Calculations on CrH2Cl6 in C2/c, no. 15 with r²SCAN+U+rVV10 yield an E_VBM − E_VBM(opposite spin) of 0.39 eV and a spin splitting between the conduction band edges of 2.25 eV.
With r²SCAN+U, we obtain for Fe2(PO4)Cl in C2/c, no. 15 an E_VBM − E_VBM(opposite spin) of 0.08 eV and a spin splitting between the conduction band edges of 0.08 eV.
Calculations on C13H14BrCuN3O6 in P-1 with r²SCAN+rVV10 yield an E_VBM − E_VBM(opposite spin) of 0.01 eV and a spin splitting between the conduction band edges of 0.53 eV.
With r²SCAN+rVV10, we obtain for Tl3Ce2NpS6 in C2/m, no. 12 an E_VBM − E_VBM(opposite spin) of 1.23 eV and a spin splitting between the conduction band edges of 0.29 eV.
Calculations on CeBr2F in R3m with r²SCAN+rVV10 yield an E_VBM − E_VBM(opposite spin) of 1.85 eV and a spin splitting between the conduction band edges of 0.87 eV.
Calculations on NaSr2PuO6 in P21/c with r²SCAN+U yield an E_VBM − E_VBM(opposite spin) of 0.13 eV and a spin splitting between the conduction band edges of 0.21 eV.
With r²SCAN+U, we obtain for RbK2PuI6 in R3, no. 146 an E_VBM − E_VBM(opposite spin) of 0.42 eV and a spin splitting between the conduction band edges of 1.76 eV.
Calculations on NpHCl5 in C2/c, no. 15 with r²SCAN+rVV10 yield an E_VBM − E_VBM(opposite spin) of 1.13 eV and a spin splitting between the conduction band edges of 0.64 eV.
Calculations on K3HgF7 in Cm, no. 8 with r²SCAN yield an E_VBM − E_VBM(opposite spin) of 0.28 eV and a spin splitting between the conduction band edges of 4.17 eV.
With r²SCAN, we obtain for Rb6OsF12 in R-3 an E_VBM − E_VBM(opposite spin) of 0.23 eV and a spin splitting between the conduction band edges of 4.71 eV.
Calculations on Na3La2CeS6 in C2/m, no. 12 with r²SCAN+rVV10 yield an E_VBM − E_VBM(opposite spin) of 2.01 eV and a spin splitting between the conduction band edges of 0.06 eV.
Calculations on C9H8ClCoN3O3 in Cc, no. 9 with r²SCAN+rVV10 yield an E_VBM − E_VBM(opposite spin) of 0.45 eV and a spin splitting between the conduction band edges of 0.26 eV.
Calculations on C6H22CuN4O8 in P-1, no. 2 with r²SCAN+rVV10 yield an E_VBM − E_VBM(opposite spin) of 0.49 eV and a spin splitting between the conduction band edges of 2.37 eV.
Calculations on Na2NiSi4O10 in P-1, no. 2 with r²SCAN+U yield an E_VBM − E_VBM(opposite spin) of 0.28 eV and a spin splitting between the conduction band edges of 0.62 eV.
Calculations on VSBr in P21/m, no. 11 with r²SCAN+rVV10 yield an E_VBM − E_VBM(opposite spin) of 1.46 eV and a spin splitting between the conduction band edges of 0.30 eV.
With r²SCAN+U, we obtain for K2TlMoF6 in P21/c, no. 14 an E_VBM − E_VBM(opposite spin) of 1.74 eV and a spin splitting between the conduction band edges of 0.13 eV.
With r²SCAN+U, we obtain for Ba2AgNi3F12 in C2/m an E_VBM − E_VBM(opposite spin) of 0.06 eV and a spin splitting between the conduction band edges of 3.72 eV.
With r²SCAN+U+rVV10, we obtain for MgInTiCl6 in Cc, no. 9 an E_VBM − E_VBM(opposite spin) of 0.13 eV and a spin splitting between the conduction band edges of 0.62 eV.
With r²SCAN, we obtain for K3EuGe3O8(OH)2 in Pnma an E_VBM − E_VBM(opposite spin) of 0.87 eV and a spin splitting between the conduction band edges of 2.90 eV.
With r²SCAN, we obtain for Cs3AmF7 in Cm an E_VBM − E_VBM(opposite spin) of 0.99 eV and a spin splitting between the conduction band edges of 1.96 eV.
Calculations on C8H8Cl2CoN4S2 in C2/c, no. 15 with r²SCAN+rVV10 yield an E_VBM − E_VBM(opposite spin) of 0.37 eV and a spin splitting between the conduction band edges of 0.27 eV.
With r²SCAN+U, we obtain for Ba2VO4 in Pnma, no. 62 an E_VBM − E_VBM(opposite spin) of 3.16 eV and a spin splitting between the conduction band edges of 0.59 eV.
Calculations on Li2LaPuO2Se2 in P4mm, no. 99 with r²SCAN yield an E_VBM − E_VBM(opposite spin) of 1.62 eV and a spin splitting between the conduction band edges of 1.08 eV.
With r²SCAN+rVV10, we obtain for Cs4Ce3YS8 in R-3m, no. 166 an E_VBM − E_VBM(opposite spin) of 0.03 eV and a spin splitting between the conduction band edges of 0.03 eV.
Calculations on C11H8FeN4O7 in P-1, no. 2 with r²SCAN+rVV10 yield an E_VBM − E_VBM(opposite spin) of 1.01 eV and a spin splitting between the conduction band edges of 0.14 eV.
With r²SCAN+U, we obtain for Na2Cu(SeO4)2 in P-1, no. 2 an E_VBM − E_VBM(opposite spin) of 0.35 eV and a spin splitting between the conduction band edges of 1.41 eV.
With r²SCAN, we obtain for NaCuPuS3 in Cmcm, no. 63 an E_VBM − E_VBM(opposite spin) of 0.48 eV and a spin splitting between the conduction band edges of 1.31 eV.
Calculations on AcNiF6 in C2/m, no. 12 with r²SCAN+U yield an E_VBM − E_VBM(opposite spin) of 0.91 eV and a spin splitting between the conduction band edges of 1.48 eV.
Calculations on BaBeNpS4 in P21/m with r²SCAN yield an E_VBM − E_VBM(opposite spin) of 0.05 eV and a spin splitting between the conduction band edges of 0.89 eV.
Calculations on Li2VF6 in P42/mnm with r²SCAN+U yield an E_VBM − E_VBM(opposite spin) of 2.32 eV and a spin splitting between the conduction band edges of 0.79 eV.
With r²SCAN, we obtain for NaCe3GeS7 in P63, no. 173 an E_VBM − E_VBM(opposite spin) of 1.18 eV and a spin splitting between the conduction band edges of 0.39 eV.
With r²SCAN+U, we obtain for Mg30CoHfO32 in P4/mmm, no. 123 an E_VBM − E_VBM(opposite spin) of 1.79 eV and a spin splitting between the conduction band edges of 0.07 eV.